DFT results

Q: What does a learned potential, at 300 K with vibrations, on a structure that the potential relaxed and DFT didn't give for NiMgN in #187?
A: The finite-temperature volume V at 300 K (MLIP, vibrations included) is 13.79 Å³ per atom.

Task: estimate the r²SCAN result for ZrSb2 (zirconium diantimonide) in #62.
Answer: ρ_calc 7.63 g/cm³, energy relative to competing phases 7 meV atom⁻¹, cohesive energy 4.22 eV atom⁻¹ and total density of states (TDOS) at EF 0.18 per eV per atom